interstitial H at the Σ5 symmetric tilt grain boundary (310)[001] in Al3Sc with the L12 (Cu3Au) structure, one solute atom per 1.06 nm² by RPBE (remark: not checked against measurements) -> E_seg,min (bulk interstitial reference in Al3Sc, negative = bound) -0.67 eV
interstitial N at the coincidence interface of Al3Sc(111) with Si-terminated 3C-SiC(111), one solute atom per 1.16 nm², matched at 4:13 surface cells, rotated by 13.9°, SiC strained by 4.1% and 4.1% by RPBE (remark: not checked against measurements; an idealized interface, with no sites tried inside the SiC) -> E_seg,min (bulk interstitial reference in Al3Sc, negative = bound) -1.62 eV
fluorine incorporated interstitially at the coincidence phase boundary between (111)-oriented Al3Sc and (0001)-oriented titanium, one solute atom per 0.87 nm², matched at 1:4 surface cells, rotated by 0°, Ti strained by -1.6% and -1.6% by r2SCAN (remark: not checked against measurements; an idealized interface, with no sites tried inside the Ti) -> E_seg,min (bulk interstitial reference in Al3Sc, negative = bound) -1.46 eV
interstitial F at the coincidence interface of Al3Sc(111) with Ta-terminated WC-type TaN(0001), one solute atom per 0.87 nm², matched at 1:4 surface cells, rotated by 0°, TaN strained by -1.6% and -1.6% by r2SCAN (remark: not checked against measurements; an idealized interface, with no sites tried inside the TaN) -> E_seg,min (bulk interstitial reference in Al3Sc, negative = bound) -0.29 eV
interstitial O at the coincidence interface of Al3Sc(111) with two sheets of graphene, one solute atom per 0.87 nm², matched at 3:16 surface cells, rotated by 30°, graphene strained by 1.8% and 1.8% by RPBE+D4 (remark: not checked against measurements; an idealized interface, with no sites tried inside the graphene) -> E_seg,min (bulk interstitial reference in Al3Sc, negative = bound) -1.65 eV
interstitial H at the metastable form of the coincidence interface of Al3Sc(111) with N-terminated wurtzite AlN(000-1), one solute atom per 1.16 nm², matched at 4:13 surface cells, rotated by 13.9°, AlN strained by 3.2% and 3.2% by RPBE (remark: not checked against measurements; an idealized interface, with no sites tried inside the AlN; the clean interface may be only metastable) -> E_seg,min (bulk interstitial reference in Al3Sc, negative = bound) -1.11 eV
interstitial N at the coincidence interface of Al3Sc(111) with N-terminated TiN(111), one solute atom per 0.87 nm², matched at 1:4 surface cells, rotated by 0°, TiN strained by -3.4% and -3.4% by r2SCAN (remark: not checked against measurements; an idealized interface, with no sites tried inside the TiN) -> E_seg,min (bulk interstitial reference in Al3Sc, negative = bound) -0.22 eV
interstitial H at the coincidence interface of Al3Sc(111) with O-terminated α-quartz SiO2(0001), one solute atom per 0.87 nm², matched at 3:4 surface cells, rotated by 30°, SiO2 strained by 1.7% and 1.7% by RPBE (remark: not checked against measurements; an idealized interface, with no sites tried inside the SiO2; the partner has distorted; a lower structure may exist) -> E_seg,min (bulk interstitial reference in Al3Sc, negative = bound) -1.24 eV